| Formula | Symmetry | Case | Theory | Remark | Result |
|---|---|---|---|---|---|
| hydroxylated α-cristobalite SiO2(101) (single silanols, 4.9 OH/nm²) | - | band of the O-H stretch of hydrogen-bonded OH bonded to Mo (one mode per cell) at the reacting site after the step O-MoOCl3* + H2O → O-MoOCl2(OH)* + HCl (earlier: MoOCl4 binds at O-H and loses Cl as HCl), 1.6 nm² per periodic cell | r2SCAN+rVV10 | not checked against measurements; the product may have lower forms | integrated IR absorption intensity per cell, polarised along the surface normal 230 km/mol |
| amorphous HfO2 on amorphous In2O3 | - | O atom (bonded to 1 H at 0.97 Å and 2 In at 2.10 to 2.22 Å; bonded to the added H; 5.8 Å into the amorphous In2O3 from the interface) at an O vacancy with added 2 H (charge +4; 5.2 Å into the amorphous In2O3 from the interface) in a stack | PBEsol ΔSCF on HSE06 geometries | atoms' shifts narrowly missed their lab check; one small model of the interface; includes a wider rearrangement of the stack; an unsure alignment; the passivant doesn't stay bonded at the defect | O 1s BE shift vs. the same atom without the defect 1.44 eV; O 1s initial-state shift referenced to the same atom without the defect 0.67 eV; final-state component of the O 1s CLS vs. the same atom in the defect-free cell 0.77 eV |
| titanium disilicide | Cmcm | additional atom of niobium, Ti-site kick-out, with the displaced Ti kept in the cell | r2SCAN meta-GGA | - | net Bader charge of niobium 0.95 e; magnetic moment on the Nb atom 0 μB; defect relaxation volume 33.1 Å^3; nearest Nb–Si separation 2.57 Å; nearest Nb–Ti separation 2.82 Å |
| C substituting for Si near the SiO2/4H-SiC interfaces on the (0001) and (000-1) faces, model 3 | - | Si-face (0001) 4H-SiC/SiO2 interface 1, 0.8 Å into the 4H-SiC, 3C+1O coordination | HSE06 hybrid DFT | one site in one model; shallow levels aren't counted; its rebonding leaves an atom further out short of a bond | stable charge state q at EF = EV (4H-SiC) 2 e; q at EF = E_CBM (4H-SiC) -2 e |
| In-Ga-O in the amorphous phase (In:Ga at. ratio 1:2) | - | O atom (neighbours Ga at 1.89 Å (which has 5 O), Ga at 1.91 Å (5 O), In at 2.11 Å (5 O)), defect-free, melt-quenched sample 5, broadened by 1 eV, energy scale aligned to the experimental peak of ZnO | LAK with a full core hole on r2SCAN geometries | such values missed their lab check; a learned potential made the glass | onset energy of the oxygen K-edge NEXAFS spectrum at the 0.25 Mb level 532.01 eV; intensity-weighted mean energy of the O K-edge absorption (528–548 eV) 538.78 eV; location of the 1st of 2 maxima in the O K-edge absorption cross-section 534.4 eV; absorption peak position E_peak at the O K edge (peak 2 of 2) 538.6 eV |
| amorphous Ga-Zn oxide (Ga:Zn = 1:2) | - | O atom (neighbours Zn at 1.89 Å (which has 2 O), Zn at 1.92 Å (4 O), Zn at 1.95 Å (4 O); 2.8 Å from the defect) at an O vacancy (charge 0; the missing O was bonded to 4 Zn; nearest metals Zn at 1.4 Å, Zn at 1.4 Å, Zn at 1.7 Å, Zn at 3.1 Å and Zn at 3.4 Å), 1 eV broadening, energy scale calibrated to ZnO's measured peak | r2SCAN with a full core hole | not checked against measurements; a learned potential made the glass | O K-edge absorption cross section at the 1st of 3 peaks 0.91 Mb; O K-edge XAS peak cross-section (peak 2 of 3) 1.00 Mb; O K-edge XANES peak cross-section (peak 3 of 3) 0.52 Mb |
| Si–Ge bond cleavage in SiH3-GeH3 (SiGe cluster model) by OH⁻ and N(CH3)4⁺ in aqueous solution | - | associative route in 1 M pre-associated etchant with 3 extra explicit solvent waters | ωB97M-V/C-PCM//B3LYP-D4 | this method missed its lab check; no saddle was found, so a constrained structure stands in for it; in ωB97M-V/SMD it lies below a neighboring minimum, so is no barrier from that side | G_rel(TS2) at 25 °C (Si–Ge bond rupture, isolated reactants = 0) 5.5 kJ mol⁻¹ |
| the reactant complex of the gas-phase reaction MoO2(acac)2 + C6H5OH → MoO(OC6H5)(acac)2(OH) | - | singlet; second reactant: a molecular model of a phenolic hydroxyl; surface modeled: an oxidised carbon mask, or a resist; acac: acetylacetonate | ωB97X-D3(BJ) | - | hydrogen–oxygen distance for the bond that the reaction cleaves 0.98 Å; Mayer bond order of the reaction's scissile H–O bond 0.93; Mo–O distance (bond formed in the reaction) 3.81 Å; Mo-O MBO (bond formed on reaction) 0.00; H–O distance (bond formed in the reaction) 1.91 Å; H-O MBO (bond formed on reaction) 0.05 |